{"formula": "pristine W(110)", "case": "surface W atom (bonded to 10 W, and to C and O of the adsorbate; 0.1 Å above the adsorbate-free surface's top heavy atom; one of 3 alike) beside the adsorbed product of the step Ru(dmbd)(CO)3 → Ru(dmbd)(CO)2* + CO* (dmbd = 2,3-dimethylbutadiene), coverage 0.88 per nm²", "xc": "r2SCAN on r2SCAN+rVV10 geometries", "remark": "the product may have lower forms", "Bader charge of W (ground state) [e]": 0.29, "Bader charge of W (with the core hole, counting its charge) [e]": -0.27, "range of the initial-state W 4f7/2 shifts over the like atoms (highest less lowest) [eV]": 0.18}